Computed values

Within MACE-MPA-0 (machine-learned potential), ScCu3AlO6 [No. 160] (remark: without LO-TO splitting) is found to have a highest-frequency Γ mode without LO–TO splitting of 569 1/cm.